Computed values

r2SCAN+rVV10 gives a Ta (110) [Im-3m]/SrGeO3 (100) [C2/c] stack, lattice match 3 a minimum atom–atom distance between film and substrate of 2.10 Å and a potential step due to the interface dipole of 2.44 eV. r2SCAN+rVV10 with HSE06 band edges gives Al (110) [Fm-3m] on top of Ag2GeO3 (010) [P2_12_12_1], lattice match 3 (remark: this method failed a lab check: a barrier's change between two metals on one substrate) a Schottky barrier Φn of -0.206 eV and a Schottky barrier Φp of 1.44 eV. r2SCAN+rVV10 predicts that a ZrNi3 (10-10) [P6_3/mmc]/AgLaOS (103) [P4/nmm] stack has a minimum atom–atom distance between film and substrate of 2.04 Å and a potential step due to the interface dipole of 0.200 eV. HSE06+SOC gives the AlSb/Hg0.1875Zn0.5Mg0.3125S0.1875Te0.8125 heterojunction, coherently strained to (110)-oriented AlSb a band offset VBM(AlSb) − VBM(Hg0.1875Zn0.5Mg0.3125S0.1875Te0.8125) of 0.580 eV, a calculated energy gap of AlSb of 1.54 eV and a calculated energy gap of Hg0.1875Zn0.5Mg0.3125S0.1875Te0.8125 of 1.47 eV. r2SCAN+rVV10 with HSE06 band edges predicts that a GaSe (0001) [P-6m2]/ScAl3N4 (010) [Cm] [wurtzite (11-20)] heterostructure has a band offset VBM(GaSe) − VBM(ScAl3N4) of 0.610 eV and a band offset CBM(GaSe) − CBM(ScAl3N4) of -2.65 eV. r2SCAN+rVV10 with HSE06 band edges gives Mo0.25W0.75Te2 on WS2 a band offset CBM(Mo0.25W0.75Te2) − CBM(WS2) of 0.186 eV. r2SCAN with hybrid band edges predicts that Mg0.8Tb0.2O0.67N0.29 on 4H-SiC (remark: a learned potential made the glass; 4f levels left out) has a valence band offset (barrier for holes from 4H-SiC into Mg0.8Tb0.2O0.67N0.29) of 1.06 eV. r²SCAN predicts that a WC/Ga2AsP (001) Schottky junction has an interface energy per unit area of 2.58 J/m^2. r2SCAN+rVV10 gives a WSi2 (110) [I4/mmm]/Cu3Al (100) [Pmmn] stack a W_sep of 3.54 J/m^2, a minimum atom–atom distance between film and substrate of 2.50 Å and a Φ(WSi2) − Φ(Cu3Al) of -0.650 eV. r2SCAN+rVV10 gives a CoSi2 (110) [Fm-3m]/CdSe (110) [F-43m] stack a minimum atom–atom distance between film and substrate of 2.39 Å and a potential step due to the interface dipole of 0.421 eV. r2SCAN+rVV10 with HSE06 band edges predicts that a ZnSe2 (110) [Pa-3]/As2Se3 (010) [P2_1/c] heterostructure has a band offset VBM(ZnSe2) − VBM(As2Se3) of 0.530 eV and a band offset CBM(ZnSe2) − CBM(As2Se3) of 0.218 eV. r2SCAN+rVV10 predicts that P4/nmm Bi2OS2(001) on R-3 Ba2BiSbO6(01-12) has a minimum atom–atom distance between film and substrate of 2.36 Å. r2SCAN+rVV10 with HSE06 band edges gives a BaAgSb (10-10) [P6_3/mmc]/Si (111) [Fd-3m] heterostructure a band offset VBM(BaAgSb) − VBM(Si) of 0.846 eV and a band offset CBM(BaAgSb) − CBM(Si) of 0.0856 eV. r2SCAN+rVV10 with HSE06 band edges gives the 2D heterostructure In2Se3-oct/PbFI a band offset CBM(In2Se3-oct) − CBM(PbFI) of -1.16 eV. r2SCAN+rVV10 predicts that a ScS (100) [Fm-3m]/SiC (110) [F-43m] stack (remark: this method failed a lab check: work of separation) has a W_sep of 1.84 J/m^2. HSE06+SOC predicts that the In0.25Al0.5625Ga0.1875P/In0.125Al0.875As0.9375P0.0625 heterojunction, coherently strained to (001)-oriented In0.25Ga0.75P has a band offset CBM(In0.125Al0.875As0.9375P0.0625) − CBM(In0.25Al0.5625Ga0.1875P) of -0.0362 eV, a band offset VBM(In0.25Al0.5625Ga0.1875P) − VBM(In0.125Al0.875As0.9375P0.0625) of -0.433 eV, a calculated energy gap of In0.25Al0.5625Ga0.1875P of 2.19 eV and a calculated energy gap of In0.125Al0.875As0.9375P0.0625 of 1.72 eV. r2SCAN+rVV10 predicts that a Nb5B6 (010) [Cmmm]/MoS2 (0001) [P6_3/mmc] stack has a minimum atom–atom distance between film and substrate of 2.40 Å and a potential step due to the interface dipole of -0.840 eV. r2SCAN+rVV10 predicts that a Pd4S (100) [P-42_1c]/GaN (110) [F-43m] stack has a minimum atom–atom distance between film and substrate of 2.06 Å and a potential step due to the interface dipole of -0.0655 eV. r2SCAN+rVV10 gives a HfB2 (10-11) [P6/mmm]/ScAuSn (110) [F-43m] stack (remark: this method failed a lab check: work of separation) a W_sep of 2.79 J/m^2. r2SCAN+rVV10 predicts that P213 CoSi(110) on P63/mmc Ru(10-10), fit 2 has a W_sep of 4.46 J/m^2, a minimum atom–atom distance between film and substrate of 2.29 Å and a Φ(CoSi) − Φ(Ru) of 0.228 eV. r2SCAN+rVV10 with HSE06 band edges gives monolayer antimonene on Ti(11-20) (remark: the sheet didn't stay whole; this method failed a lab check: a barrier's change between two contacts, against spectra) a Schottky barrier Φn of 1.24 eV and a Schottky barrier Φp of 0.230 eV. r2SCAN+rVV10 gives an In (101) [I4/mmm]/MoGe2 (100) [Pnma] stack a W_sep of 1.92 J/m^2, a minimum atom–atom distance between film and substrate of 2.88 Å and a Φ(In) − Φ(MoGe2) of -0.986 eV. r²SCAN gives Nb5Sn (#12) a formation enthalpy of -0.08 eV/atom. r2SCAN+rVV10 predicts that a Sr3P4 (110) [Fdd2]/GaAs (100) [F-43m] stack has a minimum atom–atom distance between film and substrate of 2.32 Å.